DFT results

| crystal | symmetry | system | theory | remark | WF [eV] |
|---|---|---|---|---|---|
| Ag$_4$Al | I4/m, #87 | (100) facet, 9.5 Å film | GGA-PBEsol | - | 4.17 |
| CsNaSb | I4/mmm, #139 | (100) facet, 8.2 Å film | HSE | doubtful: this k-mesh is coarse for a metal | 2.70 |
| YBiSe | P4/nmm | (100) surface, 10.6 Å film | r²SCAN | - | 4.65 |
| Nb4Mo | I4/m | (110) surface, 5.1 Å film | HSE | - | 3.86 |
| Sr2AuN | R-3m | (11-20) surface, 5.7 Å film | GGA-PBEsol | - | 2.81 |
| MoRu$_2$Ni$_2$ | I4mm, #107 | (110) facet, 7.4 Å film | v2-sregTM | - | 4.84 |
| YNiAu | P2$_1$/c, #14 | (001) facet, 13.7 Å film | rMS-RPBEl | - | 3.63 |
| Co$_2$Pt$_2$Ni$_3$ | R3m, #160 | (11-20) facet, 5.2 Å film | r²SCAN | - | 4.65 |
| Pd2AuSn4 | C2/m | (110) surface, 11.2 Å film | GGA-PBEsol | - | 4.41 |
| Sc6Ag5Sn | - | (001) film, about 7 Å thick ({110} on the underlying cubic axes) | HSE | - | 3.70 |
| CdO | - | (110) thin film, about 11 Å thick, with Hg for the outermost Cd | GGA-PBEsol | - | 5.27 |
| Sc$_6$Ir$_5$Pt | Cmmm, #65 | (010) facet, 6.6 Å film | LDA | - | 4.05 |